- bare ruthenium(0001), full inhibitor layer of trichloro(propyl)silane (bound by Si(nPr)Cl3 → SiC3H7Cl* + 2 Cl*), A = 1.57 nm², θ = 1.3 molecules nm⁻²: r²SCAN+rVV10 (remark: the first product reacted further) widest opening diameter with the most weakly bound molecule removed 6.9 angstrom, fraction of surface area covered by the molecules' vdW spheres 0.64, maximum pinhole diameter 4.7 angstrom, average adsorbate height above the surface (to the top atom of each molecule) 5.3 angstrom
- amorphous Si₃N₄ film surface with NH₂ and NH site densities of 4.3 and 4.3 nm⁻², respectively, full inhibitor layer of hexanethiol (bound by HexSH → C6H13S* + H*, opening a bond of the surface), A = 1.16 nm², θ = 2.6 molecules nm⁻²: r²SCAN+rVV10 (remark: one patch of a glass that a learned potential made; sensitive to the site; the slab has a lower form; this layer may not form) widest opening diameter with the most weakly bound molecule removed 3.1 angstrom, fraction of surface area covered by the molecules' vdW spheres 0.83, maximum pinhole diameter 3.3 angstrom, average adsorbate height above the surface (to the top atom of each molecule) 6.6 angstrom